Simulation summary

Task: estimate the r2SCAN0 result for PbSc7In7TiF48 (space group P1).
Answer: enthalpy of formation -3.59 eV/atom

Task: estimate the r2SCAN+U result for Nd2MgNiO6 (neodymium magnesium nickel oxide) (space group P2_1/c).
Answer: enthalpy of formation -2.79 eV/atom